First-principles data

When Ra<sub>3</sub>Mg<sub>2</sub>As<sub>4</sub> (#12) is calculated with r²SCAN+rVV10, the PDOS(E<sub>F</sub>) of radium 6d orbitals per eV per atom of Ra is 0.036, the PDOS(E<sub>F</sub>) of arsenic 4s orbitals per eV per atom of As is 0.004 and the PDOS(E<sub>F</sub>) of arsenic 4p orbitals per eV per atom of As is 0.062.
When HoV<sub>6</sub>Sn<sub>6</sub> (#191) is calculated with DFT (r2SCAN), the PDOS(E<sub>F</sub>) of holmium 5d orbitals per eV per atom of Ho is 0.14, the PDOS(E<sub>F</sub>) of vanadium 3d orbitals per eV per atom of V is 0.51, the PDOS(E<sub>F</sub>) of tin 5s orbitals per eV per atom of Sn is 0.010 and the PDOS(E<sub>F</sub>) of tin 5p orbitals per eV per atom of Sn is 0.088.